Compound & Symmetry & Case & Method & Calculated Eg [eV] \\
\hline
Zn₆S₅Se & C2 & (100) facet, d_slab = 17.2 Å & HSE06 & 3.21 \\
Zr₈N₃O₂ & C2/m & (100) facet, d_slab = 15.6 Å & PBEsol & 0.00 \\
RuSeTe & P2₁3 & - & HSE06 & 1.23 \\
TiTaZnC & - & (112̄0)-cut slab, slab thickness of about 9 Å, indexed in the ordered cell, Ti atoms nearest the surface replaced with Al & HSE06 & 0.00 \\